DFT results

We ran LDA on half-Heusler NbRuSb in F-43m, no. 216 and found that its calculated band gap is 0.30 eV.

Experiment gives WO3 (P21/c) a bulk modulus of 27 GPa. When tungstic oxide in P4/nmm, no. 129 is calculated with MACE-MPA-0 (machine-learned potential), the bulk modulus is 174 GPa.